r²SCAN shifted to the HSE06 gap run on Na2BaNp2O7 (I4/mmm) finished: theoretical absorption onset relative to the band gap = 0.50 eV, absorption threshold for vertical transitions at α = 10 μm⁻¹ = 3.23 eV, α_direct at λ = 589 nm = 0.00 per μm, η_max of an ideal 0.5 μm thick solar cell (direct transitions only) = 3.9 %
r²SCAN shifted to the HSE06 gap + SOC run on rhombohedral PbNa2GeBr6 (R3) finished: theoretical absorption onset relative to the band gap = 0.08 eV, absorption threshold for vertical transitions at α = 10 μm⁻¹ = 3.11 eV, α_direct at λ = 589 nm = 0.00 per μm, η_max of an ideal 0.5 μm thick solar cell (direct transitions only) = 13.3 %